Calculated properties

We ran LDA on HgSbTeI in Cm and found that its mean electron effective mass is 0.23 electron masses.
When InGa5NP4As in R3 is calculated with HSE06, the mean electron effective mass is 0.11 electron masses.
When a 2D sheet of monoclinic In2Ga4Te5Se in Cm, No. 8 (1-layer-thick film) is calculated with rVV10, the mean electron effective mass is 0.25 electron masses.
We ran PBEsol on monoclinic Mg3La3Cu3As2P4 in Cm, No. 8 (remark: doubtful) and found that its mean electron effective mass is 0.45 electron masses.
When orthorhombic BaTaNO2 in Imma, No. 74 is calculated with r2SCAN, the mean electron effective mass is 0.35 electron masses.
When tetragonal ordered Cd0.2Hg0.4Zn0.4Se in I-4m2, No. 119 is calculated with r2SCAN, the mean electron effective mass is 0.05 electron masses.
When Ag3VSe4 in P-43m is calculated with PBEsol (remark: doubtful), the mean electron effective mass is 3.63 electron masses.
When Cs2GeBr3Cl2I in Cm is calculated with LDA, the mean electron effective mass is 0.36 electron masses.